Computed values

Formula; Space group; Case; Functional; Result
La₄CuO₇; C2/m; -; r2SCAN+rVV10; "maximum local moment m_max 0.44 μB; μ0M 0.00 T; energy change from FM to the most stable non-FM ordering -63 meV per magnetic atom"
SrTi(PO₄)₂; C2/c; (311) surface; r2SCAN+rVV10; "EA (semi-local DFT) 5.01 eV; VBM depth below vacuum (semi-local functional) 8.25 eV"
Ti₇V(CO₃)₁₆; P1̄; -; DFT-r2SCAN; "mass per unit volume 2.69 g/cm3; formation energy with respect to competing phases 51 meV per atom; E_coh per atom 6.04 eV/atom"
Ca₄SiN₄; P2₁/c; (100) surface; DFT-r2SCAN; surface energy per unit area 1.24 J/m^2
Lu₇Nb₈CrC₁₆; P1̄; -; DFT-r2SCAN; "elastic shear modulus 169 GPa; E 402 GPa"
MgSeO4; Cmcm; -; DFT-r2SCAN; electron effective mass m* 0.55 m₀
AgRhS₂; P2₁/m; -; DFT-r2SCAN; "mass per unit volume 5.90 g/cm3; formation energy with respect to competing phases -28 meV per atom; E_coh per atom 4.02 eV/atom"
scheelite-type barium tungsten oxide; -; -; an estimate of Ce³⁺'s light (r2SCAN+U ΔSCF and a learned potential's force constants); "Ce(III) luminescence Stokes shift (est.) 0.24 eV; est. emission FWHM per band (Ce³⁺ doublet, 300 K) 199 meV"